Simulation summary

We ran HSE03 on Ti₂Pt [I4/mmm, #139] and found that its computed bandgap is 0.0 eV.